transition-state theory on rev-vdW-DF2//r2SCAN+rVV10 gives the reaction O-[C3H9Si]* + Y(MeCp)3 → O-Y(MeCp)2* + [C3H9Si]MeCp (Y(MeCp)3 = tris(methylcyclopentadienyl)yttrium) at a full inhibitor layer of (dimethylamino)trimethylsilane (bound by SiMe3(NMe2) + H* → SiC3H9* + C2H7N; 2.8 per nm²) on amorphous SiO2 with 4.1×10¹⁴ OH/cm² (1.45 nm² cell, gas at 10 Pa) (remark: not checked against measurements; a higher saddle may lie on the way; a spectator ligand has slipped on or left its metal; one patch of a glass that a learned potential made; the slab has a lower form; with estimated vibrations) a log10 of the net rate per site in s⁻¹, ignoring competing reactions (150 °C) of -39.4, a log10 of the net rate per site in s⁻¹, ignoring competing reactions (250 °C) of -32.4 and a log10 of the net rate per site in s⁻¹, ignoring competing reactions (350 °C) of -27.6. transition-state theory on r2SCAN+rVV10 predicts that the reaction Ru(tmm)(CO)3 → Ru(tmm)(CO)2* + CO (Ru(tmm)(CO)3 = tricarbonyl(trimethylenemethane)ruthenium) at a full inhibitor layer of octylphosphonic acid (bound by OctPO3H2 + NH2* → PC8H18O3* + NH3; 4.3 per nm²), less one molecule per cell, on amorphous Si3N4 with 4.3 NH2 and 4.3 NH per 100 Å² of surface (1.16 nm² cell, gas at 10 Pa) (remark: not checked against measurements; a lower path may exist; a structure isn't fully relaxed; energies may be too low, as the slab itself rearranged; from a constrained structure, not a true saddle; its edge-sharing tetrahedra may be unusually reactive; one patch of a glass that a learned potential made; the final products' energy is unknown; the reference layer relaxed to a lower form; the slab has a lower form; with estimated vibrations) has a log10 of the net rate per site in s⁻¹, ignoring competing reactions (150 °C) of -74.1, a log10 of the net rate per site in s⁻¹, ignoring competing reactions (250 °C) of -60.0 and a log10 of the net rate per site in s⁻¹, ignoring competing reactions (350 °C) of -50.3. transition-state theory on HSE06-D3(BJ)//r2SCAN+rVV10 gives the reaction O-H* + HfCl4 → O-HfCl3* + HCl at a full inhibitor layer of dichlorodimethylsilane (bound by SiMe2Cl2 + H* → SiC2H6Cl* + HCl; 3.3 per nm²), less one molecule per cell, on amorphous HfO2 with 6.7×10¹⁴ OH/cm² (1.19 nm² cell, gas at 10 Pa) (remark: not checked against measurements; one patch of a glass that a learned potential made; with estimated vibrations) a log10 of the net rate per site in s⁻¹, ignoring competing reactions (150 °C) of -0.8, a log10 of the net rate per site in s⁻¹, ignoring competing reactions (250 °C) of 0.6 and a log10 of the net rate per site in s⁻¹, ignoring competing reactions (350 °C) of 0.4. transition-state theory on rev-vdW-DF2//r2SCAN+rVV10 predicts that the reaction RuCpEt(CO)2 → Ru(C5H5)Et(CO)* + CO* (RuCpEt(CO)2 = dicarbonyl(cyclopentadienyl)(ethyl)ruthenium) at a full inhibitor layer of acetylacetone (enol) (bound by Hacac → C5H7O2* + ½ H2; 3.4 per nm²) on bare TiN(100) (1.78 nm² cell, gas at 10 Pa) (remark: not checked against measurements; from a constrained structure, not a true saddle; its electronic state is in doubt; the final products' energy is unknown; with estimated vibrations) has a log10 of the net rate per site in s⁻¹, ignoring competing reactions (150 °C) of -48.2, a log10 of the net rate per site in s⁻¹, ignoring competing reactions (250 °C) of -39.4 and a log10 of the net rate per site in s⁻¹, ignoring competing reactions (350 °C) of -33.4. transition-state theory on rev-vdW-DF2//r2SCAN+rVV10 predicts that the reaction RuCp2 → C10H9Ru* + H* (by C-H scission, with the H going to the surface's O; RuCp2 = bis(cyclopentadienyl)ruthenium) on (2×1) oxygen-covered W(110) surface (½ ML in threefold sites) (1.13 nm² cell, gas at 10 Pa) (remark: this method missed its lab check on sticking probabilities; the product can fall back, so it assumes a further step that takes 1 s; with estimated vibrations) has a log10 of the net rate per site in s⁻¹, ignoring competing reactions (150 °C) of -9.8, a log10 of the net rate per site in s⁻¹, ignoring competing reactions (250 °C) of -10.4, a log10 of the net rate per site in s⁻¹, ignoring competing reactions (350 °C) of -10.8 and a log10 of the net rate per site in s⁻¹, ignoring competing reactions (450 °C) of -11.1. transition-state theory on r2SCAN+rVV10 gives the reaction RuCpEt(CO)2 → Ru(C5H5)Et(CO)* + CO* (RuCpEt(CO)2 = dicarbonyl(cyclopentadienyl)(ethyl)ruthenium) at a full inhibitor layer of butanethiol (bound by BuSH → C4H9S* + ½ H2; 6.1 per nm²) on clean (111) facet of Cu (1.48 nm² cell, gas at 10 Pa) (remark: not checked against measurements; a surface atom is drawn up, over an unknown barrier; from a constrained structure, not a true saddle; its electronic state is in doubt; the final products' energy is unknown; with estimated vibrations) a log10 of the net rate per site in s⁻¹, ignoring competing reactions (150 °C) of -45.2, a log10 of the net rate per site in s⁻¹, ignoring competing reactions (250 °C) of -36.9 and a log10 of the net rate per site in s⁻¹, ignoring competing reactions (350 °C) of -31.3. transition-state theory on rev-vdW-DF2//r2SCAN+rVV10 predicts that the reaction C2H5S* → C2H5* + S* at a full inhibitor layer of ethanethiol (bound by EtSH → C2H5S* + ½ H2; 5.9 per nm²) on clean (110) facet of Mo (1.54 nm² cell) (remark: r2SCAN+rVV10 missed its lab check on layers' densities and losses; the loss may only thin the layer; the product can fall back, so it assumes a further step that takes 1 s; the products may lie far above their lowest places; with estimated vibrations) has a log10 of the net rate per site in s⁻¹, ignoring competing reactions (150 °C) of -1.4, a log10 of the net rate per site in s⁻¹, ignoring competing reactions (250 °C) of -1.2, a log10 of the net rate per site in s⁻¹, ignoring competing reactions (350 °C) of -1.0 and a log10 of the net rate per site in s⁻¹, ignoring competing reactions (450 °C) of -0.9. transition-state theory on r2SCAN+rVV10 gives the reaction Ru(EtCp)2 → C14H17Ru* + H* (by C-H scission; Ru(EtCp)2 = bis(ethylcyclopentadienyl)ruthenium) at a full inhibitor layer of aniline (bound by aniline → C6H6N* + ½ H2; 3.3 per nm²), less one molecule per cell, on clean (10-10) facet of Ru (0.92 nm² cell, gas at 10 Pa) (remark: not checked against measurements; assumes that the H is carried off; crowded by its periodic images; r2SCAN+rVV10's magnetism here may be an artefact; with estimated vibrations) a log10 of the net rate per site in s⁻¹, ignoring competing reactions (150 °C) of 4.2, a log10 of the net rate per site in s⁻¹, ignoring competing reactions (250 °C) of 4.1 and a log10 of the net rate per site in s⁻¹, ignoring competing reactions (350 °C) of 4.1.